DFT results

According to r2SCAN, a cobalt substitutional on copper (6-fold site) in Cu4CaP2 (space group R-3m) (1 in 16) has a density of electronic states g(E) within roughly 0.4 eV on either side of the Fermi level of 0.272 states/eV per atom.

According to PBEsol, NbTaN (space group P-3m1) has a density of electronic states g(E) within roughly 0.4 eV on either side of the Fermi level of 0.403 states/eV per atom.

At the PBEsol level, Nb substituting for Ta in TaMnIr2 (space group P4/mmm) (1 in 8) shows a density of electronic states g(E) within roughly 0.4 eV on either side of the Fermi level of 0.746 states/eV per atom, a near-EF spin polarization of -29.97 %, a total magnetization of the cell of 14.36 μB and a largest atomic spin magnetic moment of 2.065 μB.

According to LDA, Si6CSn3Ge2 (space group C2) has a density of electronic states g(E) within roughly 0.4 eV on either side of the Fermi level of 0.112 states/eV per atom.

According to r2SCAN+D3(BJ), a bismuth substitutional on selenium (next to 3 Mo) in MoNbS3Se (space group Cm) (1 in 6) has a density of electronic states g(E) within roughly 0.4 eV on either side of the Fermi level of 0.369 states/eV per atom, a near-EF spin polarization of -1.41 % and a largest atomic spin magnetic moment of 0.268 μB.

According to r2SCAN, Se substituting for P in BaPt2P (space group I41/amd) (1 in 8) has a density of electronic states g(E) within roughly 0.4 eV on either side of the Fermi level of 0.274 states/eV per atom.

At the HISS level, a magnesium substitutional on aluminum in AlNb2C MAX phase (12.5% Mg) shows a density of electronic states g(E) within roughly 0.4 eV on either side of the Fermi level of 0.285 states/eV per atom.

At the rMS-RPBEl level, NbW3Co4Ge4 (space group Pm) shows a density of electronic states g(E) within roughly 0.4 eV on either side of the Fermi level of 0.656 states/eV per atom.

According to HSE06, a gold substitutional on platinum in PdPt2Si4 (space group R-3m) (1 in 8) has a density of electronic states g(E) within roughly 0.4 eV on either side of the Fermi level of 0.247 states/eV per atom.

According to rMGGAC, 2H-NbSe2 (remark: doubtful: the cells may differ in a second way, such as a distortion that only some of them made, so their differences needn't come from the stated change) has a density of electronic states g(E) within roughly 0.4 eV on either side of the Fermi level of 0.699 states/eV per atom.

At the HSE06 level, a silver substitutional on nickel (4-fold site) in GaNi3Ca2Si4 (space group C222) (1 in 9) shows a density of electronic states g(E) within roughly 0.4 eV on either side of the Fermi level of 0.273 states/eV per atom.

According to HISS, neutral lanthanum on the calcium site in ZnLaCa (space group I4mm) (27-atom cell) has a density of electronic states g(E) within roughly 0.4 eV on either side of the Fermi level of 0.739 states/eV per atom.

At the r2SCAN level, GaAl3Pt2Sr2Si2 (space group C2) shows a density of electronic states g(E) within roughly 0.4 eV on either side of the Fermi level of 0.337 states/eV per atom and an E_mix (ref. SrPtAl2Si and SrPtGa2Si, both I4mm) of 3.166 meV per atom.

According to PBEsol, neutral copper on the gallium site (8-fold site) in Ga3CuIr4 (space group I4/mmm) (32-atom cell) has a density of electronic states g(E) within roughly 0.4 eV on either side of the Fermi level of 0.540 states/eV per atom.

According to HSE06, AlV8Ge2 (space group C2/m) has a density of electronic states g(E) within roughly 0.4 eV on either side of the Fermi level of 0.466 states/eV per atom.

According to PBEsol, a palladium substitutional on cobalt in CoMn2B2 (space group Cmmm) (1 in 6) has a density of electronic states g(E) within roughly 0.4 eV on either side of the Fermi level of 0.772 states/eV per atom, a near-EF spin polarization of -1.25 %, a total magnetization of the cell of 28.32 μB and a largest atomic spin magnetic moment of 1.836 μB.

At the HSE06 level, In4Se3S2 (space group C2/m) shows a density of electronic states g(E) within roughly 0.4 eV on either side of the Fermi level of 0.207 states/eV per atom.

At the SOGGA11 level, Cu substituting for Mg in Mg2Pt9Ag (space group P4/mmm) (1 in 4) shows a density of electronic states g(E) within roughly 0.4 eV on either side of the Fermi level of 0.814 states/eV per atom.

According to r2SCAN, NiPtCoMn (space group Pmmm) has a density of electronic states g(E) within roughly 0.4 eV on either side of the Fermi level of 0.579 states/eV per atom, a near-EF spin polarization of -39.51 % and a largest atomic spin magnetic moment of 3.847 μB.

At the WC level, a magnesium substitutional on titanium in D022 Al3Ti (20% Mg) shows a density of electronic states g(E) within roughly 0.4 eV on either side of the Fermi level of 0.403 states/eV per atom.

At the PBEsol level, a niobium substitutional on tungsten in Mn2WSi (space group Fm-3m) (1 in 8) shows a density of electronic states g(E) within roughly 0.4 eV on either side of the Fermi level of 0.583 states/eV per atom.

According to rev-vdW-DF2, NiCaN (space group P42/mmc) has a density of electronic states g(E) within roughly 0.4 eV on either side of the Fermi level of 0.476 states/eV per atom.

According to r2SCAN+D3(BJ)+SOC, a neutral gallium monovacancy (9-fold site) in Ga6PtSr (space group P4/mmm) (32-atom cell) has a density of electronic states g(E) within roughly 0.4 eV on either side of the Fermi level of 0.312 states/eV per atom.

At the r2SCAN+rVV10 level, PdNiGe2 (space group Pmn21) shows a density of electronic states g(E) within roughly 0.4 eV on either side of the Fermi level of 0.299 states/eV per atom.